* Ge3Si2 (R-3m, #166), under biaxial strain of +1.5% in the (0001) plane: PBEsol (remark: without LO-TO splitting) highest Γ-point phonon frequency 456 cm^-1